Simulation summary

Q: What does r2SCAN meta-GGA give for the Ga(Zn) defect (site 2 of 4) in monoclinic Hg2S3TeZn2 [Pm, no. 6] (sublattice concentration 1/8)?
A: The lattice parameter a is 7.180 Å, the cell parameter along the b axis is 4.106 Å, the c-axis lattice parameter is 13.62 Å, the doped-site bond distance d_avg, averaged over the 4 nearest neighbours is 2.415 Å and the volumetric strain based on volume per atom is 1.160 %.